Computed values

VTiCAs (space group P-6m2) was studied in DFT (r2SCAN), where its intraband plasma frequency equals 2.49 eV, its Fermi-surface rms average of vF equals 3.08 ×10⁵ m/s, its ρλ equals 26.3 ×10⁻¹⁶ Ω m², its lowest free-carrier plasma energy equals 2.40 eV, its maximum plasma frequency equals 2.66 eV and its product of resistivity and electron mean free path along the most favourable axis equals 23.1 ×10⁻¹⁶ Ω m².